A surface O atom (bonded to Zn, and to Si of the adsorbate; accepting an H bond from O; 0.6 Å above the adsorbate-free surface's top heavy atom) beside reacted SiH2Cl2 (split into ClH2Si (on O) and Cl (on Zn)) on hydroxylated (0001) slab of wurtzite ZnO (bridging OH: 5.6 nm⁻²) (surface coverage 0.92 nm⁻²) was studied in r²SCAN+rVV10 (remark: the slab has an unscreened polarization field; other products may be lower), where its O–Zn bond length equals 1.96 Å, its substrate–adsorbate bond distance d(O–Si) equals 1.59 Å and its H···acceptor distance of the hydrogen bond accepted from O equals 1.67 Å.